Calculated properties

formula  case  theory  E_strained − E_unstrained [meV per atom]  stress along the uniaxial loading direction (positive for tension) [GPa]
tetragonal rutile tin(IV) oxide  +1% uniaxial strain along [100]  MACE-MPA-0 (machine-learned potential)  0.480  1.230